DFT results

crystal & symmetry & system & method & remark & result \\
\hline
ZnIn2GeN4 & I-42m & (100) facet, 11.9 Å film & DFT-PBEsol & - & surface energy γ 2.40 J m⁻² \\
Pt4Pd5Ge4 & P-1 & neutral vacant Ge site, 26-atom cell, from the pure elements & DFT (LDA) & doubtful: it includes the strain energy of another functional's geometry & ΔEf 2.64 eV \\
Li2ThTl2S4 & C2/m & substitutional Bi on the S site (next to 1 Li), 1 in 16 & DFT-r2SCAN & - & net magnetic moment of the simulation cell (spin only) 1 μ_B; maximum site-projected spin moment 0.364 μ_B \\
Cu2Ni3Ge2 & R-3m & neutral H interstitial defect, 28-atom cell & SOGGA & - & electronic density of states near the Fermi level (within about 0.4 eV) 0.420 states/eV per atom \\
ordered Sc0.4In0.4Ga0.2N & R3m & neutral vacant Sc site (site 1 of 2), 30-atom cell & DFT-PBEsol & doubtful & net magnetic moment of the simulation cell (spin only) 0.447 μ_B; maximum site-projected spin moment 0.054 μ_B \\
anti-B-sesquioxide-type Mg3N2 & C2/m & - & DFT-r2SCAN & - & min. internuclear distance 2.022 Å \\
MgPt8 & I4/mmm & - & DFT-PBEsol & - & electronic density of states near the Fermi level (within about 0.4 eV) 1.008 states/eV per atom \\
cubic zinc monosulfide & - & substitutional Mg on the Zn site, 1 in 16 & DFT-PBEsol & - & energy of substitution -1.09 eV \\
ordered W0.5Mo4.5Ge3 & C2 & - & DFT-r2SCAN & - & lattice parameter along the a axis 11.02 Å; lattice parameter b 9.835 Å; c-axis length 4.979 Å \\
Y4Sc3 & I4/mmm & - & DFT (LDA) & doubtful: it includes the strain energy of another functional's geometry & formation energy 0.05 eV per atom \\
Al2GaS3 & C2/m & - & HSE06+D3(BJ) & - & calculated E_gap 2.51 eV \\
ordered Hf0.5Zr0.5CoNiZn & P-4m2 & - & PET-OMat-S (machine-learned potential) & - & energy of mixing ΔE_mix (reference states: ZrCoNiZn and HfCoNiZn, both in space group F-43m) 0.373 meV atom⁻¹ \\